| compound | symmetry | system | functional | remark | result |
|---|---|---|---|---|---|
| In$_2$CrF$_5$ | P-1 | - | r2SCAN+U+rVV10 | - | energy above the hull (EAH) 15 meV atom⁻¹; density 5.13 g cm⁻³ |
| HgSnS | P2$_1$/m | - | r2SCAN+rVV10 | - | calculated VBM–CBM gap 0.00 eV |
| MgGaAlTe$_4$ | I-4 | - | r2SCAN+rVV10 | - | closest Al–Te contact distance 2.63 angstrom; closest Ga–Te contact distance 2.63 angstrom; closest Mg–Te contact distance 2.80 angstrom |
| hexagonal indium zinc sulfide | P-3m1 | - | r2SCAN+SOC | The undoped crystal's own electrons and holes change the coefficient by 10 μV/K or more up to 10¹⁹ per cm³ at 600 K and up to 10²⁰ at 900 K, and the second set's often at heavier doping and lower temperature too. Those values, of which some even have their sign reversed, hang on the gap, and on giving electrons and holes the same relaxation time. r2SCAN usually makes a gap too narrow. HSE06 gives these bands a gap of 1.00 eV | Seebeck coefficient α at 300 K without doping -713 μV/K; Seebeck coefficient α at 600 K without doping -350 μV/K; Seebeck coefficient α at 900 K without doping -228 μV/K |
| lutetium dititanate (Lu$_2$Ti$_2$O$_7$) | C2/m | n-type carriers | r2SCAN+SOC | The electrons are so heavy that they may hop rather than move in bands, which the calculation assumes | absolute Seebeck coefficient S(T = 600 K) at doping level N = 1e+18 cm⁻³ -846 μV/K; absolute Seebeck coefficient S(T = 600 K) at doping level N = 1e+19 cm⁻³ -648 μV/K; absolute Seebeck coefficient S(T = 600 K) at doping level N = 1e+20 cm⁻³ -450 μV/K; absolute Seebeck coefficient S(T = 600 K) at doping level N = 1e+21 cm⁻³ -252 μV/K |
| Y3IrO6 | R-3 | at 600 K | r²SCAN | - | wavenumber below which modes carry 50% of the heat in a polycrystal with 100 nm grains 65 1/cm; wavenumber below which modes carry 90% of the heat in a polycrystal with 100 nm grains 178 1/cm |
| ScNi$_4$Si | Cmmm | - | r²SCAN | - | ρ (I ∥ a) at 300 K 18 micro-ohm cm; electrical resistivity along the b axis at 300 K 13 micro-ohm cm; electrical resistivity along the c axis at 300 K 15 micro-ohm cm |
| Li3AuS2 | Ibam | holes | r2SCAN+SOC | - | absolute Seebeck coefficient S(T = 900 K) at doping level N = 1e+18 cm⁻³ 667 μV/K; absolute Seebeck coefficient S(T = 900 K) at doping level N = 1e+19 cm⁻³ 469 μV/K; absolute Seebeck coefficient S(T = 900 K) at doping level N = 1e+20 cm⁻³ 278 μV/K; absolute Seebeck coefficient S(T = 900 K) at doping level N = 1e+21 cm⁻³ 108 μV/K |